Simulation summary

Hf2I3Br3 (P-62m) was studied in r2SCAN+rVV10 shifted to the HSE06 gap, where its n(E ⊥ c) at 589 nm equals 2.21 and its refractive index n in the crystallographic c direction at λ = 589 nm equals 0.66.
hexagonal potassium cobalt iodide KCoI$_{3}$ (P6$_{3}$/mmc) was studied in r2SCAN+U+rVV10 shifted to the HSE06 gap, where its n(E ⊥ c) at 589 nm equals 2.13 and its refractive index n in the crystallographic c direction at λ = 589 nm equals 2.15.
Within r2SCAN+rVV10 shifted to the HSE06 gap, triclinic C$_{10}$H$_{11}$N$_{3}$O$_{2}$ (P$\bar{1}$) is found to have a refractive index at 589 nm for light polarized at 33° to a of 1.53, a 589 nm refractive index along an indicatrix axis inclined at 6° to b of 2.07 and a principal refractive index at 589 nm (axis inclined 31° to c) of 2.21.
Within r2SCAN+rVV10 shifted to the HSE06 gap, triclinic H2 O12 Si4 Zn3 (P$\bar{1}$) is found to have an index of refraction at 589 nm for light polarized perpendicular to the ab-plane of 1.64, a 589 nm refractive index along an indicatrix axis inclined at 22° to b of 1.65 and a refractive index at 589 nm for light polarized at 52° to a of 1.65.
La3Al2TiO9 (C2/m) was studied in r2SCAN+U shifted to the HSE06 gap, where its principal refractive index at 589 nm (axis inclined 29° to c) equals 2.23, its refractive index at 589 nm for light polarized at 29° to a equals 2.37 and its b-axis refractive index at 589 nm equals 2.47.
Within r2SCAN+U shifted to the HSE06 gap, orthorhombic F5 Fe3 O1 (Cmmm) is found to have a refractive index along the a axis at 589 nm of 1.81, a b-axis refractive index at 589 nm of 1.79 and a refractive index n in the crystallographic c direction at λ = 589 nm of 1.97.
orthorhombic B3 La2 Na3 O9 (Amm2) was studied in r2SCAN shifted to the HSE06 gap, where its refractive index along the a axis at 589 nm equals 1.73, its b-axis refractive index at 589 nm equals 1.74 and its refractive index n in the crystallographic c direction at λ = 589 nm equals 1.73.
Within r2SCAN+rVV10 shifted to the HSE06 gap, rhombohedral potassium sodium thallium bromide K$_{3}$NaTl$_{4}$Br$_{8}$ (R$\bar{3}$m) is found to have a n(E ⊥ c) at 589 nm of 1.96 and a refractive index n in the crystallographic c direction at λ = 589 nm of 1.98.
Within r2SCAN shifted to the HSE06 gap, rhombohedral silver osmium fluoride AgOsF$_{6}$ (R$\bar{3}$) is found to have a n(E ⊥ c) at 589 nm of 1.81 and a refractive index n in the crystallographic c direction at λ = 589 nm of 1.88.
Within r2SCAN+U+rVV10 shifted to the HSE06 gap, monoclinic Ni(NO$_{3}$)$_{2}$·2H$_{2}$O (P2$_{1}$/c) is found to have a b-axis refractive index at 589 nm of 1.57, a refractive index n in the crystallographic c direction at λ = 589 nm of 1.70 and a refractive index along the a axis at 589 nm of 1.80.
MnCs2H6 (P63mc, hexagonal) was studied in r2SCAN shifted to the HSE06 gap, where its n(E ⊥ c) at 589 nm equals 1.81 and its refractive index n in the crystallographic c direction at λ = 589 nm equals 1.79.
Within r2SCAN+rVV10 shifted to the HSE06 gap, monoclinic C$_{14}$H$_{10}$O$_{6}$S (P2$_{1}$/m) is found to have a refractive index at 589 nm for light polarized at 15° to a of 1.80, a b-axis refractive index at 589 nm of 1.91 and a principal refractive index at 589 nm (axis inclined 34° to c) of 1.97.